initially bare Si(100), with buckled dimers (p(2×2)), then modified (added HCl: 1.7 per nm²), recoil ejection of SiCl from the surface, kick along the outward normal to the group SiCl as a whole, which has 3 Si-Si bonds to the surface and whose Si lies 1.94 Å below the highest atom, 1.18 nm² cell at 0 K, one trajectory after a recoil of 9.443 eV; r2SCAN molecular dynamics; magnetic moment summed over the atomic spheres of the SiCl at 124 fs 0.19 μ_B; magnetic moment summed over the atomic spheres of the SiCl at 168 fs 0.28 μ_B